PdAu2Sn2Sb2 in C2/m was studied in HISS+SOC, where its calculated band gap equals 0.00 eV. Within r²SCAN+SOC, C40 niobium digermanide(0001) (11.3-Å-thick slab) is found to have a calculated band gap of 0.00 eV. Experimentally, bulk NbGe2 (CrSi2 type, P6222) has a band gap of 0 eV (metallic, no gap). Within HISS, SnCu₂Ca₂(010) in C2/c, #15 (11.2-Å-thick slab) is found to have a calculated band gap of 0.00 eV. Zr₃HfSe₁₂ in Cm, #8 was studied in HSE06+D3, where its calculated band gap equals 1.16 eV. Within HSE06, a slab cut parallel to the (110) plane of Pd₅Sc₄Ca (slab thickness of about 9 Å, surface indexed in the ordered cell) is found to have a calculated band gap of 0.00 eV. CuTa₅ in C2/m, #12 was studied in HSE12s, where its calculated band gap equals 0.00 eV. MnCaAsH(100) in P4/nmm, #129 (3.8-Å-thick slab) was studied in HSE06, where its calculated band gap equals 0.00 eV. Pt₉Ti₂Zr in P-3m1, #164 was studied in OFR2, where its calculated band gap equals 0.00 eV.